Calculated properties

When Si7B (space group I-42m, #121) is calculated with DFT (PBE), the B_0 is 97 GPa.
We ran DFT (PBE) on 9R perovskite barium metasilicate and found that its crystal density is 5.84 g cm⁻³, its signed distance to the hull of all other phases (positive above) is 287 meV per atom and its cohesive energy E_c is 5.87 eV atom⁻¹. When BaSiO3 (orthorhombic, P212121) is measured, the density is 4.399 g/cm³ (298 K).
When NO3I (space group P212121) is calculated with r²SCAN+rVV10, the magnetization M is 0.00 μB per atom.
When Li3MnFe2F12 (space group P21/c) is calculated with r²SCAN+U, the heat of formation is -2.86 eV atom⁻¹.